Simulation summary

Sc3IrGaAl2Ge2 (Amm2, #38); DFT (r2SCAN); magnitude of the Al quadrupole coupling constant 10.8 MHz; highest Al NQR frequency 3.06 MHz; electric field gradient Vzz at Ge -6.25 ×10²¹ V/m²; asymmetry parameter η of the Ge EFG tensor 0.62; magnitude of the Ge quadrupole coupling constant 29.6 MHz; highest Ge NQR frequency 4.78 MHz
Na2ZrSi4O11·2H2O (P21/c, #14); DFT (r2SCAN); magnitude of the Zr quadrupole coupling constant 25.1 MHz; highest Zr NQR frequency 7.08 MHz
CaMgIr (P-62m, #189); DFT (r2SCAN); magnitude of the Mg quadrupole coupling constant 4.07 MHz; highest Mg NQR frequency 1.20 MHz
RaLaCuO2(BO3) (P4bm, #100); r²SCAN+U; magnitude of the B quadrupole coupling constant 2.66 MHz; highest B NQR frequency 1.33 MHz
CsLi6NbO6 (R-3m, #166); DFT (r2SCAN); magnitude of the Li quadrupole coupling constant 0.225 MHz; highest Li NQR frequency 0.115 MHz; electric field gradient Vzz at Nb 4.81 ×10²¹ V/m²; asymmetry parameter η of the Nb EFG tensor 0.00; magnitude of the Nb quadrupole coupling constant 37.2 MHz; highest Nb NQR frequency 6.20 MHz
Hf2Ir5Ga (Pbam, #55); DFT (r2SCAN); magnitude of the Ga quadrupole coupling constant 18.5 MHz; highest Ga NQR frequency 9.96 MHz
Y2ScZrO (P4/mmm, #123); DFT (r2SCAN); magnitude of the O quadrupole coupling constant 1.09 MHz; highest O NQR frequency 0.328 MHz
InBr2Cl (Cm, #8); r²SCAN+rVV10; magnitude of the Cl quadrupole coupling constant 24.7 MHz; highest Cl NQR frequency 13.0 MHz
TiNbRu (Cmcm, #63); DFT (r2SCAN); magnitude of the Nb quadrupole coupling constant 36.9 MHz; highest Nb NQR frequency 6.14 MHz; electric field gradient Vzz at Ru 2.84 ×10²¹ V/m²; asymmetry parameter η of the Ru EFG tensor 0.59; magnitude of the Ru quadrupole coupling constant 31.5 MHz; highest Ru NQR frequency 8.93 MHz
Sc3GaS2 (Immm); DFT (r2SCAN); magnitude of the S quadrupole coupling constant 0.768 MHz; highest S NQR frequency 0.423 MHz
LaInGeS4 (P21, #4); r²SCAN+rVV10; magnitude of the In quadrupole coupling constant 81.0 MHz; highest In NQR frequency 12.8 MHz; electric field gradient Vzz at Ge -2.79 ×10²¹ V/m²; asymmetry parameter η of the Ge EFG tensor 0.60; magnitude of the Ge quadrupole coupling constant 13.2 MHz; highest Ge NQR frequency 2.13 MHz
Ba2Pt3Sn4Ge (P-4m2); DFT (r2SCAN); magnitude of the Ge quadrupole coupling constant 70.8 MHz; highest Ge NQR frequency 11.8 MHz
C14H12CuN6O2S2 (P-1); r²SCAN+rVV10; magnitude of the O quadrupole coupling constant 6.38 MHz; highest O NQR frequency 1.70 MHz; electric field gradient Vzz at S 20.9 ×10²¹ V/m²; asymmetry parameter η of the S EFG tensor 0.09; magnitude of the S quadrupole coupling constant 35.1 MHz; highest S NQR frequency 17.6 MHz
GdPaRu2 (P4/mmm, #123); DFT (r2SCAN); magnitude of the Ru quadrupole coupling constant 18.8 MHz; highest Ru NQR frequency 5.65 MHz
C4H3BrN2O (P21/c, #14); r²SCAN+rVV10; magnitude of the Br quadrupole coupling constant 604 MHz; highest Br NQR frequency 302 MHz
Sr2PdAl2 (C2/c); DFT (r2SCAN); magnitude of the Pd quadrupole coupling constant 120 MHz; highest Pd NQR frequency 32.1 MHz; electric field gradient Vzz at Al -2.60 ×10²¹ V/m²; asymmetry parameter η of the Al EFG tensor 0.89; magnitude of the Al quadrupole coupling constant 9.22 MHz; highest Al NQR frequency 2.48 MHz
Nb2Ni2Pt (P4/mbm); DFT (r2SCAN); magnitude of the Ni quadrupole coupling constant 19.7 MHz; highest Ni NQR frequency 9.91 MHz
C6H24B2CrN2 (C2/c, #15); r²SCAN+rVV10; magnitude of the Cr quadrupole coupling constant 7.03 MHz; highest Cr NQR frequency 3.69 MHz; electric field gradient Vzz at B -0.81 ×10²¹ V/m²; asymmetry parameter η of the B EFG tensor 0.71; magnitude of the B quadrupole coupling constant 0.791 MHz; highest B NQR frequency 0.428 MHz
Na2Cu2ThSe4 (C2/m, #12); DFT (r2SCAN); magnitude of the Cu quadrupole coupling constant 8.29 MHz; highest Cu NQR frequency 4.20 MHz; electric field gradient Vzz at Th 7.91 ×10²¹ V/m²; asymmetry parameter η of the Th EFG tensor 0.09; magnitude of the Th quadrupole coupling constant 595 MHz; highest Th NQR frequency 178 MHz
BaLaNiO4 (I4mm, #107); r²SCAN+U; magnitude of the La quadrupole coupling constant 44.8 MHz; highest La NQR frequency 9.60 MHz; electric field gradient Vzz at Ni 0.69 ×10²¹ V/m²; asymmetry parameter η of the Ni EFG tensor 0.00; magnitude of the Ni quadrupole coupling constant 2.71 MHz; highest Ni NQR frequency 1.35 MHz
NiCuAl (P63/mmc, #194); DFT (r2SCAN); magnitude of the Cu quadrupole coupling constant 12.3 MHz; highest Cu NQR frequency 6.15 MHz; electric field gradient Vzz at Al 1.22 ×10²¹ V/m²; asymmetry parameter η of the Al EFG tensor 0.00; magnitude of the Al quadrupole coupling constant 4.34 MHz; highest Al NQR frequency 1.30 MHz
GdGaO3 (gadolinium orthogallate) (R-3c, #167); DFT (r2SCAN); magnitude of the Ga quadrupole coupling constant 5.56 MHz; highest Ga NQR frequency 2.78 MHz; electric field gradient Vzz at O 4.92 ×10²¹ V/m²; asymmetry parameter η of the O EFG tensor 0.36; magnitude of the O quadrupole coupling constant 3.05 MHz; highest O NQR frequency 0.893 MHz
Ni9Ga2As (P4/mmm); DFT (r2SCAN); magnitude of the As quadrupole coupling constant 16.5 MHz; highest As NQR frequency 8.25 MHz
Sr2Zn3InGe4 (P-4m2, #115); DFT (r2SCAN); magnitude of the In quadrupole coupling constant 116 MHz; highest In NQR frequency 19.3 MHz